First-principles data

According to PBEsol ΔSCF on r2SCAN geometries, an Al atom (bonded to 5 O at 1.82 to 2.11 Å and 1 N at 2.00 Å; bonded to the added O; 2.0 Å into the amorphous Al2O3 from the electrode's outer plane) at interstitial O (1.9 Å into the amorphous Al2O3 from the electrode's outer plane) in a stack of TiN(001)/a-Al2O3/TiN(001) stack (remark: atoms' shifts narrowly missed their lab check; one small model of the interface; the stack has a lower, rebuilt form; includes a wider rearrangement of the stack; the oxide's binding energies are probably too high) has a Fermi-level-referenced Al 2p binding energy (calibrated with one measured line) of 75.18 eV.
According to LAK ΔSCF on r2SCAN geometries, an Al atom (bonded to 1 F at 1.95 Å and 8 Ti at 2.72 to 3.19 Å; bonded to the added F; in the electrode's outer plane) at F on O's site (1.8 Å into the amorphous HfO2 from the electrode's outer plane) in a stack of Ti3AlC(001)/a-HfO2/Ti3AlC(001) stack (remark: atoms' shifts narrowly missed their lab check; one small model of the interface; the stack's own moments are left out) has a Fermi-level-referenced Al 2p binding energy (calibrated with one measured line) of 72.99 eV.
At the HSE06 ΔSCF level, an added Al atom (bonded to 3 O at 1.67 to 1.69 Å; 3.2 Å into the amorphous SiO2 from the interface) at a Si dangling bond (backed by three O) with Al in place of the Si (charge 0; 3.2 Å into the amorphous SiO2 from the interface) in a stack of SiO2 on (001) silicon (remark: atoms' shifts narrowly missed their lab check; one small model of the interface) shows a Si-VBM-referenced Al 2p binding energy Eb with single-line calibration to experiment of 75.32 eV.